Simulation summary

We ran r²SCAN+rVV10 on the reaction MoO2Cl2 → MoO2Cl* + Cl* (dissociative adsorption) on bare Ir(111) facet (1.02 nm² surface cell) (remark: the saddle covers only a later part of the step) and found that its qB(reacting Ir, TS) is -0.03 e, its qB(reacting Mo, TS) is 2.06 e and its qB(reacting Cl, TS) is -0.42 e.